When Ba at the Al position (Ba_Al) in luzonite Ga0.75Al0.25As (ordered alloy, at the chemical-potential limit that minimizes the defect formation energy, μ_Ba = -2.64 eV and μ_Al = -1.1 eV referenced to the elements) is calculated with r2SCAN with HSE06 band edges (remark: not converged with the cell's size; not checked against measurements), the ΔE_f(q = +2) with the Fermi energy at the VBM is 3.63 eV, the ΔE_f(q = +1) with the Fermi energy at the VBM is 3.31 eV, the ΔE_f(q = 0) with the Fermi energy at the VBM is 3.62 eV, the ΔE_f(q = -1) with the Fermi energy at the VBM is 4.38 eV and the ΔH_f (E_F = E_VBM + E_g/2) is 3.54 eV.
We ran r2SCAN with HSE06 band edges on Ge at the Zr position (Ge_Zr) in zircon (ZrSiO4) (dopant-favourable growth limit, (Δμ_Ge, Δμ_Zr) = (-3.25, -9.29) eV with respect to the elements) (remark: not checked against measurements) and found that its ΔE_f(q = +2) with the Fermi energy at the VBM is 1.91 eV, its ΔE_f(q = 0) with the Fermi energy at the VBM is 2.90 eV, its ΔE_f(q = -1) with the Fermi energy at the VBM is 6.86 eV, its ΔE_f(q = -2) with the Fermi energy at the VBM is 10.64 eV and its ΔH_f (E_F = E_VBM + E_g/2) is 2.90 eV.
We ran DFT-HSE06 on Li on Ga's site in GaAl3P4 [P-43m] (an ordered alloy, with the pure elements as reservoirs) (remark: not converged with the cell's size; not checked against measurements) and found that its ΔE_f(q = -1) with the Fermi energy at the VBM is 3.23 eV.
We ran r2SCAN with HSE06 band edges on Ir at the Al position (Ir_Al) in ordered Ga0.75Al0.25P [P-43m] (ordered alloy, at the chemical-potential limit that minimizes the defect formation energy, μ_Ir = -1.21 eV and μ_Al = -0.86 eV referenced to the elements) (remark: not checked against measurements) and found that its ΔE_f(q = +2) with the Fermi energy at the VBM is 1.53 eV, its ΔE_f(q = -1) with the Fermi energy at the VBM is 4.05 eV, its ΔE_f(q = -2) with the Fermi energy at the VBM is 6.13 eV, its ΔE_f(q = -3) with the Fermi energy at the VBM is 8.52 eV and its ΔH_f (E_F = E_VBM + E_g/2) is 2.90 eV.